DFT results

| compound | system | functional | remark | result |
|---|---|---|---|---|
| acetic acid adsorbed on InP(100)-(2×2), ending in P dimers with one H each | adsorbed without dissociation, 0.72/nm² | rev-vdW-DF2//r²SCAN+rVV10 | not checked against measurements | energy of adsorption, negative when adsorption is favorable -0.66 eV |
| OH(ad) on an Ir(111) slab preloaded with 3.1 acac ligands per nm² | 1.61 nm² cell, acac: acetylacetonate | rev-vdW-DF2 | the layer rearranges into a lower form than its reference; an adsorbed state may be short-lived; the layer has a lower arrangement that the search missed; the search may have missed a lower arrangement of the layer | net Bader charge of the adsorbate -0.42 e; adsorption-induced work function shift Δφ 0.05 eV; harmonic ν_max of the adsorbate 3383 cm^-1 |